DFT results

At the r2SCAN+SOC level, B2 cobalt monosilicide shows a density of states within about 0.2 eV of the Fermi level of 0.511 states/eV per atom, a largest spin moment on one atom of 0.942 μB and a largest orbital moment on one atom, in size of 0.017 μB.
At the r2SCAN level, Mo2Si (No. 140) shows a density of states within about 0.2 eV of the Fermi level of 0.722 states/eV per atom.
At the r2SCAN level, SiTaZr (No. 189) (same cell size and shape as ZrMoSi) shows a density of states within about 0.2 eV of the Fermi level of 0.937 states/eV per atom.
According to r2SCAN, AsIn3Sb2 (No. 164) has a density of states within about 0.2 eV of the Fermi level of 0.534 states/eV per atom.